Calculated properties

With DFT (r2SCAN), we obtain for Ba2RhAu3In4 (P-4m2) a (ρλ)_max (worst transport axis) of 40.5 ×10⁻¹⁶ Ω m².